Simulation summary

We ran r2SCAN on Sr2ZrPbO6 (strontium zirconium lead oxide) [Pm] and found that its mean distance d_avg of the 5 nearest atoms from the Pb site is 2.146 Å. When Pb2TiF8 (lead titanium fluoride) [C2/m] is calculated with rVV10, the mean distance d_avg of the 5 nearest atoms from the Pb site is 2.497 Å.